hybrid DFT (HSE06) predicts that Be3CdSe2Te2 [No. 42] has a me* of 0.33 m₀.
DFT (LDA) predicts that B2GeMgO6 [No. 148] has a me* of 1.01 m₀.